[r2SCAN+rVV10] YFe3 (R-3m), +1.6% biaxial strain in the (0001) plane: net spin moment = 1.62 Bohr magnetons per atom [experimental value: unstrained YFe3 (R-3m): saturation moment per atom 1.25 μB]
[r2SCAN meta-GGA] trigonal ordered NbMo₀.₅W₀.₅Fe₄ (P3m1): net spin moment = 1.50 Bohr magnetons per atom